Task: estimate the r2SCAN meta-GGA result for orthorhombic FePtNi14 [Amm2, No. 38] (-1.5% (100) biaxial strain).
Answer: magnetic moment 0.87 μB per atom

Task: estimate the r2SCAN meta-GGA result for Ru6CoNi3 [P4mm] (on the lattice of Fe6CoNi3).
Answer: magnetic moment 0.14 μB per atom

Task: estimate the rVV10 result for orthorhombic ordered Hf1.5Ti0.5Fe [Amm2, No. 38].
Answer: magnetic moment 0.14 μB per atom

Q: What does DFT-LDA give for rhombohedral KTiTe2 [R3m, No. 160] (at the lattice parameters of KZrTe2)?
A: The magnetic moment is 0.13 μB per atom.

Task: estimate the r2SCAN meta-GGA result for BaIrF6 [R-3m] (+3% uniaxial strain along [11-20]).
Answer: magnetic moment 0.12 μB per atom

Task: estimate the v2-sregTM result for orthorhombic Co5Ni [Cmmm, No. 65] (uniaxially strained by +0.8% along [100]).
Answer: magnetic moment 1.55 μB per atom

Task: estimate the BEEF-vdW result for rhombohedral Nb3Co2Mo2 [R-3m, No. 166].
Answer: magnetic moment 0.48 μB per atom

Task: estimate the MN15-L result for L12 Fe3Ga [Pm-3m, No. 221] (uniaxially strained by -1.5% along [111]).
Answer: magnetic moment 1.94 μB per atom

Q: What does r2SCAN meta-GGA give for monoclinic Fe2PdMn6 [C2/m, No. 12] (+1.6% (001) biaxial strain, out-of-plane dimension fixed) (remark: not the ground state; doubtful)?
A: The magnetic moment is 1.17 μB per atom.

Q: What does DFT (PBEsol) give for trigonal WCrSi4C6 [P3m1, No. 156] (+0.8% (0001) biaxial strain)?
A: The magnetic moment is 0.16 μB per atom.

Q: What does r2SCAN meta-GGA give for trigonal RbCrSe2O8 [P-3, No. 147] (at the lattice parameters of RbCrS2O8)?
A: The magnetic moment is 0.25 μB per atom.

Q: What does DFT-LDA give for CrPt9Cu2 [P4/mmm]?
A: The magnetic moment is 0.20 μB per atom.

Task: estimate the TM result for trigonal UCu2P2 [P-3m1, No. 164] (+2.25% (10-10) biaxial strain, out-of-plane dimension fixed).
Answer: magnetic moment 0.40 μB per atom

Q: What does vdW-DF2 give for trigonal Cr4ZrSe8 [P-3m1, No. 164] (ferromagnetic configuration)?
A: The magnetic moment is 0.85 μB per atom.

Task: estimate the rSCAN result for orthorhombic LaCrC2 [Amm2, No. 38] (under an applied pressure of 4 GPa).
Answer: magnetic moment 0.42 μB per atom

Q: What does HSE06 hybrid DFT give for orthorhombic ZnMnO3 [Cmcm, No. 63]?
A: The magnetic moment is 0.60 μB per atom.